At the r²SCAN, for the best-conducting or the mean polarisation level, Ni5InP in P4/mmm (wavelength: 633, thickness: 10) shows a first plasmon energy E_p (best-conducting or mean polarisation) of 15.15 eV.